## H-loss step CH$_{3}$CCHCCH$_{2}$* → CH$_{3}$CCHCCH* + H* on the ScSi(010) slab (Sc/Si-terminated, bulk cell edges c < a < b)
RPBE//rev-vdW-DF2 results
remark: not checked against measurements
reaction energy (each species adsorbed separately): -0.10 eV